hexagonal TiVP (P$\bar{6}$2m) | PBEsol | E$_{form}$: -1.1 eV/atom
trigonal CsK$_2$Br$_3$ (P$\bar{3}$m1) | RPA@r²SCAN | E$_{form}$: -2.1 eV/atom
InGaAl2Sb2As2 (Cm) | LAK (remark: doubtful: it includes the strain energy of another functional's geometry) | E$_{form}$: -0.3 eV/atom
trigonal Ga$_6$PAs$_4$Sb (P3m1) | PET-OMAD-S (machine-learned potential) | E$_{form}$: -0.3 eV/atom